nickel grain-boundary diffusion along the CSL Σ5 (310)[001] symmetric tilt boundary in face-centred cubic silver by GGA-PBEsol (remark: the same calculation in r2SCAN missed its lab check) => Em of the Ni–vacancy complex on Ag sites, ∥ [001] 0.70 eV, Em of the Ni–vacancy complex on Ag sites, ∥ [13̄0] 0.84 eV, Em(Ni_i) along [001], interstitial or interstitialcy 0.72 eV, Em(Ni_i) along [13̄0], interstitial or interstitialcy 1.10 eV